| Compound | Space group | Case | Method | Shortest Rh–Rh distance [Å] | Minimum interatomic distance r_min for Rh-Al pairs [Å] | Shortest Al–Al distance [Å] |
|---|---|---|---|---|---|---|
| Al | Fm-3m | random distribution of Rh on the Al sublattice, N_defects/N_sites = 12.0/100 | DFT (PBEsol) | 2.85 | 2.51 | 2.59 |